Calculated properties

formula; symmetry; system; method; remark; E_surf [J/m^2]
Ni2CuSn; Ama2; (100) surface, 4.2 Å film; PBE; doubtful: it includes the strain energy of another functional's geometry; 1.3